Simulation summary

With SevenNet-0 (machine-learned potential), we obtain for Co2Ni (Pnma) a Debye temperature Θ_D from the average sound velocity of 404.1 K.

With PET-OMat-S (machine-learned potential), we obtain for SrMgPH (P-6m2, No. 187) a Debye temperature Θ_D from the average sound velocity of 386.2 K.

With SevenNet-0 (machine-learned potential), we obtain for AuCuCoSn (Pmmm, No. 47) a Debye temperature Θ_D from the average sound velocity of 164.4 K.

With SevenNet-l3i5 (machine-learned potential), we obtain for NaLiTa2O6 (R3, No. 146) (1 + 1 superlattice) a Debye temperature Θ_D from the average sound velocity of 445.8 K.